First-principles data

crystal & symmetry & system & theory & remark & result \\
\hline
the first transition state in the aqueous cleavage of the Ge-Si bond of Ge(SiH3)(OH)2-SiH3 (a cluster model of SiGe) by HF & - & 2 further explicit waters, etchant at 1 mol/L, direct path with no adduct; at this point: Ge-F forms, Ge-Si breaks and 2 H transfers & ωB97M-V/SMD//B3LYP-D4 & - & Wiberg bond order between the central Ge and the leaving Si 0.07; IAO atomic charge at the Ge centre 1.34 e; net atomic charge of the leaving Si from IAO population analysis -0.27 e; bond order (Wiberg) of the nascent Ge–F bond 0.57 \\
V_O with 2 added H near the m-HfO2(001)/a-SiO2 interface & - & within monoclinic HfO2, 0.7 Å away from interface no. 1 & HISS & one site in one model; a metastable level in HSE06; the passivant doesn't stay bonded at the defect; a nearby site is lower; a lower state of another sort isn't counted; its depth differs with its charge; the same calculation in HSE06 missed its lab check & height of the +4/+3 charge-state transition level above the valence band maximum of monoclinic HfO2 3.85 eV \\
gaseous Ir(CO)(CNMe) & - & name: carbonyl(methyl isocyanide)iridium & binary-encounter-Bethe (BEB) theory on G0W0 levels//ωB97X-D3(BJ) & not checked against measurements & Maxwellian-averaged ionization rate coefficient at an electron temperature of 2 eV 1.6e-15 m³/s; Maxwellian-averaged ionization rate coefficient at an electron temperature of 3 eV 8.3e-15 m³/s; Maxwellian-averaged ionization rate coefficient at an electron temperature of 5 eV 3.8e-14 m³/s; Maxwellian-averaged ionization rate coefficient at an electron temperature of 10 eV 1.5e-13 m³/s \\
HfZrO4 & Pc & La on Zr's site next to W on Hf's site, polar orthorhombic phase, Hf and Zr in alternate (001) planes, charge -2, spin 3/2, about C1 symmetry, nucleus: O with 1 Hf at 2.03 Å and 2 Zr at 2.04 to 2.15 Å, 2.85 Å from the atom with the most spin & DFT-HSE06 & - & a_iso(¹⁷O) -9.97 MHz; uniaxial hyperfine constant b of the oxygen-17 nucleus (A∥ = a + 2b) -0.99 MHz; Voronoi spin population of the atom 0.040 electrons; local s-channel spin population (PAW-sphere projection) 0.003 electrons; l = 1 component of the spin population in the atom's PAW sphere 0.011 electrons \\
HCl-induced Mo–N bond rupture in the oxidized molybdenum nitride surface model MoO2(OH)-NHMoO2OH under aqueous conditions & - & reactants plus 3 explicit H2O, preformed etchant complex conc. 1 M, incoming group attaches to the metal first & PBE0-D3(BJ)/SMD//B3LYP-D4 & this method missed its lab check; includes the metal's uptake of water; the metal may hold too few waters; forms with a further bridge, which can be much lower, were left out & Gibbs free energy of the reactant complex relative to the separated reactants at 25 °C -9.8 kJ mol⁻¹; G(TS1) − G(separated reactants) for Mo–Cl formation at 25 °C 7.5 kJ mol⁻¹; G(intermediate) − G(separated reactants) at 25 °C (bond intact, new non-aqua ligand on the metal) -14.8 kJ mol⁻¹; relative Gibbs energy of TS2 (Mo-N cleavage and H transfer, 25 °C, separated reactants = 0) -5.2 kJ mol⁻¹; ΔGPC relative to isolated reactants (T = 25 °C) -79.7 kJ mol⁻¹ \\
Nb & - & V_Nb–Pd_Nb, at the energy minimum of the migration path & RPBE & the same calculation in PBEsol missed its lab check & V_rel -11.1 Å^3 \\
vapor-phase conversion of HfI4 and SiCl3 into HfI3 and SiCl3I by an abstraction mechanism & - & - & ωB97X-D3(BJ) & - & reaction entropy ΔSr (298 K, 1 bar) 12.5 J/(mol K); ΔZPE_rxn 1.8 kJ mol⁻¹ \\
Si-Ge bond oxidation in an aqueous medium with HO2⁻ as the oxidant (SiGe represented by a SiH2(GeH3)-GeH3 cluster) & - & non-concerted oxidation, 1 mol dm⁻³ etchant, no further explicit water molecules & r2SCAN-D4/SMD//B3LYP-D4 & this method missed its lab check; the change with temperature is unreliable; another path, with a much lower barrier, may be taken instead; with so few waters the barrier may be far off; ωB97M-V's barriers for Ge and SiGe are far above those from measured etch rates & per-bond log10 TST rate (rate in s⁻¹) for 1 M etchant at T = 80 °C 8.0 \\
reaction Co(iPr-dad)2* → Co(CH3CH(CH3)NCHCNCH(CH3)CH3)(iPr-dad)* + H* on Si-terminated CoSi2(111) precovered with 2.0 N(CH3)2 per nm² & - & 1.49 nm² cell, iPr-dad: 1,4-diisopropyl-1,4-diazabutadiene & harmonic transition-state theory on optB88-vdW//rev-vdW-DF2 & the same calculation in rev-vdW-DF2 missed its lab check on clean surfaces' barriers; the barrier may be too high, as the path starts above the reactants' lowest state; may be too fast, as any rise to the separated fragments isn't counted & log10 of the rate constant of the forward reaction in s⁻¹ at 200 °C 3.2; log10 of the rate constant of the forward reaction in s⁻¹ at 300 °C 4.8; log10 of the rate constant of the forward reaction in s⁻¹ at 400 °C 5.9 \\
the gas-phase protolysis NiCl2 + H2O2 → Ni(OOH)Cl + HCl & - & - & ωB97M-V//ωB97X-D3(BJ) & this method missed its lab check on transition metals' reaction enthalpies & H(products) − H(reactants) at 298 K 40.6 kJ mol⁻¹; ΔGr at 1 bar and 100 °C 39.0 kJ mol⁻¹; ΔGr at 1 bar and 200 °C 38.3 kJ mol⁻¹; ΔGr at 1 bar and 300 °C 37.5 kJ mol⁻¹; ΔGr at 1 bar and 400 °C 36.5 kJ mol⁻¹ \\
amorphous In-Ga-Zn-O (In:Ga:Zn = 4:1:1) & - & In atom (bonded to 5 O; 2.63 Å from the defect) at an O vacancy (charge +2; the missing O was bonded to 3 In and 1 Ga; nearest metals Ga at 2.3 Å, In at 2.6 Å, In at 2.6 Å, In at 2.6 Å and Zn at 2.7 Å) & DFT-r2SCAN & such values missed their lab check, which had only other elements; a learned potential made the glass & ¹¹⁵In quadrupolar coupling constant C_Q 267 MHz; η (EFG) 0.60 \\
α-cristobalite SiO2(101) with 4.9 single silanols per nm² & - & band of the O-H stretch of OH bonded to Hf (the 2nd highest in wavenumber of 3 such; one mode per cell) at the reacting site before the step Hf-O-H* + SiMe3(NMe2) → Hf-O-SiMe3* + HNMe2 (earlier: HfCl4 binds at O-H and loses Cl as HCl, then H2O replaces the grafted group's Cl with OH, releasing HCl (three times)), 1.6 nm² cell & r2SCAN+rVV10 & not checked against measurements & absolute IR intensity A per cell (E-field perpendicular to the surface) 0.4 km/mol \\
monoclinic ZrO2 & - & O_i–Ti_Zr, charge -1, spin 1/2, about C1 symmetry, nucleus: Zr with 8 O at 2.07 to 2.35 Å, 2.13 Å from the atom with the most spin & r2SCAN on HSE06 geometries & this charge is never the stable one; the isotropic part lacks core polarization; in a test radical the isotropic part was over 25% off the all-electron value & b(⁹¹Zr) (axial hf coupling, A∥ = a + 2b) 0.37 MHz \\
diamond-cubic Ge & Fd-3m & C on Ge's site next to C on Ge's site, net spin 1 μB at charge -1 and 0 μB at charge -2 & DFT-HSE06 & the spin is unsure; the pair isn't bound at some charges & configuration coordinate displacement ΔQ for the -1/-2 transition 1.50 amu^½ Å; ΔR_max between charge states -1 and -2 0.17 angstrom \\
V adatom on Ru(0001) & - & - & r2SCAN+rVV10 & this method missed its lab check on barriers; the program warned about an electronic state & Ed (hopping, easiest direction) 0.472 eV \\
a-InGaO (In:Ga = 1:5) & - & O atom (bonded to 3 Ga; 2.93 Å from the defect) at an O vacancy (charge 0; the missing O was bonded to 3 Ga; nearest metals Ga at 1.4 Å, Ga at 1.8 Å, Ga at 2.2 Å, Ga at 3.4 Å and Ga at 3.4 Å) & LAK on r2SCAN geometries & such values missed their lab check; a learned potential made the glass & ¹⁷O quadrupolar coupling constant C_Q 5.10 MHz \\
hydroxyl-covered wurtzite-type ZnO(0001) bearing 5.6 bridge-bonded OH groups per square nanometer & - & N atom (bonded to 2 C and Hf, and to Zn of the surface; one of 2 alike) of intact adsorbed Hf(NMe2)4, surface concentration Γ = 0.92 nm⁻² & HSE06 ΔSCF on r2SCAN+rVV10 geometries & not checked against measurements; the slab has an unscreened polarization field; a bond of the surface opens & N 1s core-level shift with respect to N bound to 2 C and Hf in gas-phase Hf(NMe2)4 -1.72 eV \\
Ta4N3 & #139 & C interstitial migration, on the way C takes a site of N and pushes that atom out, at the highest saddle for diffusion in three dimensions, C next to 4 Ta, host N displaced off the lattice sites & DFT-r2SCAN & - & net Bader charge of carbon -1.58 e; C Bader volume 10.2 Å^3 \\
amorphous In-Ga-Zn-O (In:Ga:Zn = 2:1:1) & - & O atom (bonded to 2 In and 1 Ga; 3.61 Å from the defect) at an O vacancy holding one H (charge +1; as H on metal; the missing O was bonded to 3 In; nearest metals In at 1.9 Å, In at 2.1 Å, In at 2.3 Å, In at 3.1 Å and Ga at 3.3 Å) & HSE06 on r2SCAN geometries & such values missed their lab check; a learned potential made the glass & ¹⁷O quadrupolar coupling constant C_Q 5.85 MHz \\
transition state in the aqueous cleavage of the Si-O bond of Si(CH3)2-O in the ring Si(CH3)2O(SiH2O)2 (a cluster model of a low-k organosilicate) by HF with H3O⁺ & - & 3 further explicit waters, etchant at 1 mol/L, its parts already together, direct path with no adduct; at this point: Si-F forms, Si-O breaks and 3 H transfers & B3LYP-D4/C-PCM & - & distance between the central Si and the leaving O 1.919 angstrom; magnitude of the imaginary vibrational frequency 166 cm^-1; r(Si–F, forming) 1.880 angstrom; angle of the bond being formed to the leaving-group bond 180 deg \\
3C-SiC & #216 & point defect Br_C, charge state +1, free-carrier scattering neglected & HSE06 (partly with r2SCAN force constants) + T-matrix and Boltzmann transport & the same calculation in r2SCAN missed its lab check on dopants that give free carriers; the defect's scattering is probably a little low; may not be converged in the phonon mesh; rough, as it's largely extrapolated to long waves; from a small supercell, whose images affect the defect strongly & lattice part of the thermal conductivity at 300 K with 1 × 10²¹ defects per cm³ 75.6 W/(m·K) \\
the aqueous cleavage of the Si-N bond of Si(CH3)3-NHSiH3 (a cluster model of SiCN) by F⁻ with NH4⁺ & - & 3 further explicit waters, etchant at 1 mol/L, its parts already together, associative path & PBE0-D3(BJ)/SMD//B3LYP-D4 & this method missed its lab check; ωB97M-V's Si-N barriers are far below those from measured etch rates & Δ‡G at 25 °C (greatest increase from the reactants or any preceding local minimum) 76.4 kJ mol⁻¹; log10(k_Eyring/s⁻¹) per bond at 25 °C with 1 mol/L pre-associated etchant -0.6 \\
Aurivillius-phase SrBi2Ta2O9 & #36 & point defect N_O, lattice site of multiplicity 8 and Wyckoff letter b, bonded to 1 Ta, bond lengths averaging 1.89 Å & DFT-r2SCAN & - & QTAIM charge of the N atom with the defect in the +5 charge state 0.39 e; QTAIM charge of the N atom with the defect in the +3 charge state -0.20 e; QTAIM charge of the N atom with the defect in the -1 charge state -1.51 e \\
GaAs & - & H_i–Be_Ga, charge 0, atom: As with 1 H at 1.53 Å and 3 Ga at 2.46 to 2.47 Å, 1.5 Å from the defect & PBEsol ΔSCF on r2SCAN geometries & such values missed their lab check; one k-point can split like atoms by about 0.3 eV & As 3d core-level shift relative to the perfect crystal 0.54 eV \\
WC & #187 & free-standing 0.71 nm thick (0001) film, 5 atomic layers, W-terminated on both sides, ordered H adlayer of 6.8 atoms/nm² on the top surface & DFT-r2SCAN & not checked against measurements & energy of adsorption per hydrogen atom from 1/2 H2, negative when bound, neglecting zero-point vibrations -0.78 eV \\
an O vacancy near the interface of amorphous HfO2 on monolayer WS2 & - & 5.1 Å into the amorphous HfO2 from interface 2, at a site bonded to 3 Hf & TASK & one site in one model; shallow levels aren't counted; the defect moves or rebonds away from this site; a lower structure may be missing & stable charge state across the band gap of monolayer WS2 2 e \\
third TS in the Sc-N bond-breaking reaction between HF2⁻(aq) and the ScN model cluster Sc(OH)F(H2O)-NHSc(OH)2(H2O) & - & 3 further explicit waters, etchant at 1 mol/L, a path on which the metal first binds the new group; at this point: Sc-N breaks and H transfer & ωB97M-V/SMD//B3LYP-D4 & - & Wiberg bond order between the central Sc and the leaving N 0.20; IAO atomic charge at the Sc centre 1.40 e; net atomic charge of the leaving N from IAO population analysis -0.97 e \\
solid Gd(bipy)(S2CNEt2)3 & - & molecular crystal, space group P21/c, 4 formula units per primitive cell & PBE0-D4//rev-vdW-DF2 & the same calculation in rev-vdW-DF2 missed its lab check on differences between like compounds & static sublimation energy without vibrational contributions 242.3 kJ mol⁻¹; ΔH_sub(298 K) estimated as ΔE_static − 2RT 237.3 kJ mol⁻¹; static sublimation energy (D4 dispersion term only) 231.5 kJ mol⁻¹ \\
Ga_As defect close to the pseudomorphic In0.5Ga0.5As-on-InP(001) interface & - & 1.0 Å from interface 1 on the In0.5Ga0.5As side, at a site with 1 Ga and 3 In nearest neighbours & DFT-HSE06 & one site in one model; one charge is only metastable; not converged with the cell's size; this method missed its lab check & defect transition level (+1/0) above EV of InP 0.37 eV; distance below the InP CBM of the Fermi level at which charge states +1 and 0 have equal formation energy 0.95 eV \\
[Pd(C3H2O4)(OH)(H2O)]⁻ in aqueous solution & - & square planar, singlet, ligand bound by 2 carboxyl O; ligand, in any protonation state: malonate & ωB97M-V/SMD//B3LYP-D4 with no outer waters & - & q_IAO(Pd) 0.97 e; malonate group charge from IAO analysis -1.49 e; intrinsic atomic orbital (IAO) charge of the aqua ligand 0.16 e; IAO fragment charge of the hydroxido ligand -0.64 e; IAO partial charge of the most positively charged hydrogen atom 0.443 e \\
ScAl & #221 & Ge diffusing by the vacancy mechanism, starting from an Ge_Sc–V_Sc pair, whose minimum-energy arrangement puts Ge on the Al sublattice & PBEsol on r2SCAN geometries & the same calculation in r2SCAN missed its lab check; an upper bound & activation energy of diffusion at a fixed vacancy concentration 0.74 eV \\
a-GaZnO (Ga:Zn = 5:1) & - & O atom (bonded to 2 Ga and 1 Zn; 3.33 Å from the defect) at an O vacancy (charge +2; the missing O was bonded to 2 Ga and 1 Zn; nearest metals Zn at 2.2 Å, Ga at 2.4 Å, Ga at 2.9 Å, Zn at 3.3 Å and Ga at 3.3 Å) & HSE06 on r2SCAN geometries & such values missed their lab check; a learned potential made the glass; includes a lasting rearrangement of the glass & ¹⁷O quadrupolar coupling constant C_Q 5.30 MHz \\